First-principles data

Compound  Space group  System  Functional  Remark  Change in relaxed cleavage energy per arsenic atom (energy of segregation from the crystal to the cleaved surface, negative means embrittlement) [eV]  Change in relaxed work of separation ΔW_sep/W_sep,0 relative to the pure crystal [%]  Relaxed work of separation W_sep (both surfaces combined) [J m⁻²]
silicon (Si)  Fd3̄m  decohesion at a (100) layer of arsenic atoms substituting for silicon, As coverage 1.69 atoms nm⁻² or 1 per 4 primitive 1×1 cells, no net cell charge, cleavage through a 1.36 Å interlayer gap  PBEsol on rescaled r2SCAN geometries  not checked against measurements; may be of another magnetic state  -1.23  -12.4  2.34